{"formula": "HfO2", "sg": "Pca21", "case": "Mg on Hf's site next to interstitial H, charge 0, spin 1/2, about C1 symmetry, nucleus: O with 1 Mg at 2.10 Å and 2 Hf at 2.24 to 2.27 Å, with the most spin", "xc": "HSE06", "remark": "this charge is never the stable one; the electron may be partly the host's own", "¹⁷O isotropic hyperfine coupling constant [MHz]": -47.4, "axial component of the ¹⁷O hyperfine tensor, (A∥ − A_iso)/2 [MHz]": -126, "e²qQ/h for ¹⁷O [MHz]": -14.4, "asymmetry parameter η": 0.06, "atomic spin population (Voronoi partitioning) [electrons]": 0.849, "PAW-sphere s spin population of the atom [electrons]": 0.012}